Simulation summary

DD-r²SCANH predicts that a substitutional chromium impurity at the aluminum site (4-fold site) in mullite-type Bi2Al4O9 (sublattice concentration 1/8) has a calculated widest band gap in the vicinity of the Fermi level of 3.983 eV, a calculated energy gap between occupied and unoccupied states of 3.983 eV, a total spin magnetic moment of the cell of 3 μ_B and a largest local spin magnetic moment μ_spin of 2.450 μ_B. r²SCAN+rVV10 predicts that a neutral tellurium vacancy defect in Cd2ZnS2Te in No. 8 (supercell of 36 atoms) has a calculated widest band gap in the vicinity of the Fermi level of 1.396 eV and a calculated energy gap between occupied and unoccupied states of 1.396 eV.